First-principles data

Compound & Symmetry & Case & Theory & Remark & Formation energy [eV per atom] \\
\hline
tetragonal Cs$_2$TaCl$_4$I$_2$ & I4/mmm & - & MACE-MPA-0 (machine-learned potential) & - & -1.58 \\
SrYCuSe3 & Cmcm & - & DFT-r2SCAN & - & -1.81 \\
orthorhombic Pt$_3$Ni$_4$ & Immm & - & BEEF-vdW & doubtful: it includes the strain energy of another functional's geometry & -0.07 \\
tetragonal FePt$_4$Ni$_3$ & I4/mmm & - & DFT-r2SCAN & - & -0.22 \\
Ni2Sn2Sb & P21/m & - & r2SCAN-L & doubtful: it includes the strain energy of another functional's geometry & -0.06 \\
rhombohedral MgTe & R$\bar{3}$m & ultrathin sheet, 1L & r2SCAN+D4 & doubtful: it includes the strain energy of another functional's geometry & -0.94 \\
TaNi4P2 & P42/mnm & - & DFT-PBEsol & - & -0.67 \\
orthorhombic ScOCl & Pmmn & ultrathin sheet, 1L & rVV10 & - & -3.13 \\
hexagonal YCu$_3$Ga$_2$ & P6$_3$/mmc & - & DFT (LDA) & doubtful: it includes the strain energy of another functional's geometry & -0.33 \\
tetragonal Ta$_4$W$_5$Mo & P4/mmm & - & DFT-PBEsol & - & -0.10 \\
monoclinic MnFe$_5$Ni$_6$ & C2/m & - & DFT-PBEsol & - & -0.03 \\
orthorhombic CaSn$_2$Te$_3$ & Immm & - & DFT-r2SCAN & - & -0.79 \\
RuPtP & F-43m & - & DFT (LDA) & doubtful: it includes the strain energy of another functional's geometry & -0.52 \\
orthorhombic Fe$_2$PtNi$_9$ & Cmmm & - & SevenNet-l3i5 (machine-learned potential) & - & -0.09 \\
monoclinic Rh$_2$AgAuP$_4$O$_{16}$ & C2/m & - & BEEF-vdW & doubtful: it includes the strain energy of another functional's geometry & -1.39 \\
tetragonal Ga$_2$SiTe & I$\bar{4}$2d & - & DFT-PBEsol & - & -0.11 \\
Ge2Si & P2/m & - & DFT-PBEsol & - & 0.02 \\
tetragonal Ba$_2$ScPd$_4$Sb$_3$ & P$\bar{4}$m2 & - & DFT-HSE06 & - & -1.01 \\
monoclinic NaLiRu$_2$O$_6$ & C2 & - & vdW-DF2 & doubtful: it includes the strain energy of another functional's geometry & -1.46 \\
orthorhombic Mn$_2$AlGa$_5$ & C222 & - & DFT-PBEsol & - & -0.07 \\
SrMg2Y & P4/mmm & - & MACE-MPA-0 (machine-learned potential) & - & -0.05 \\
tetragonal TiNbSb & P4/nmm & - & PET-OMat-S (machine-learned potential) & - & -0.29 \\
tetragonal Hf$_2$Zn & I4/mmm & - & DFT-PBEsol & - & -0.17 \\
orthorhombic ScCo$_2$Mg & Cmcm & - & optB88-vdW & doubtful: it includes the strain energy of another functional's geometry & -0.17 \\